Calculated properties

SCAN gives an atomically thin sheet of ordered Sn0.5Ge0.5Se0.25S1.75 (remark: doubtful: it includes the strain energy of another functional's geometry) a mixing energy relative to isostructural SnGeSe4 and SnGeS4 sheets of 0.638 meV atom⁻¹.